Computed values

a parallel bilayer of GaSe-type InS in AbbA AbbA stacking (registry given bottom first, anions in caps) was studied in HSE06-D3(BJ) on r2SCAN+rVV10 geometries (remark: not checked against measurements; sensitive to the layer spacing, which this method didn't relax), where its energy relative to AbbA BccB stacking equals 126.45 meV per unit cell. Within r2SCAN+rVV10, a bilayer of GaSe-type Ga2SSe (S-Ga-Ga-Se from the bottom) on GaSe in AbbA AbbA stacking (site letters run upward, cations lowercase and anions uppercase, layers constrained to equal in-plane lattice constants) (remark: not checked against measurements) is found to have an energy relative to AbbA BccB stacking of 68.18 meV per unit cell, an interlayer spacing between the facing atomic planes of 3.903 Å and an electrostatic potential step (vacuum above minus below) of 236.2 mV. Within r2SCAN+rVV10, a parallel GaSe bilayer in AbbA AbbA stacking (under -2% biaxial strain, stacking listed bottom to top, anions in uppercase) (remark: not checked against measurements) is found to have an energy relative to AbbA BccB stacking of 60.78 meV per unit cell and an interlayer spacing between the facing atomic planes of 3.945 Å. Within r2SCAN+rVV10, a bilayer of GaSe-type GaInS2 (S-In-Ga-S from the bottom) on GaSe in AbbA AbbA stacking (site letters run upward, cations lowercase and anions uppercase, layers constrained to equal in-plane lattice constants) (remark: not checked against measurements) is found to have an energy relative to AbbA BccB stacking of 66.72 meV per unit cell, an interlayer spacing between the facing atomic planes of 3.842 Å and an electrostatic potential step (vacuum above minus below) of 343.3 mV. Within LDA, a bilayer of GaSe-type GaInTe2 (Te-Ga-In-Te from the bottom) midway between AbbA BccB and AbbA CaaC stacking (registry given bottom first, anions in caps) (remark: not checked against measurements) is found to have an energy relative to AbbA BccB stacking of 29.04 meV per unit cell, an interlayer spacing between the facing atomic planes of 3.351 Å and an electrostatic potential step (vacuum above minus below) of -203.8 mV.